DFT results

| crystal | symmetry | method | remark | ΔE_mix vs. I212121 AgAlSTe and I212121 NaAlSTe [meV/atom] |
|---|---|---|---|---|
| NaAgAl₂S₂Te₂ | C2 | PBEsol | doubtful: the cell and its end members may not have kept one structure | 2.870 |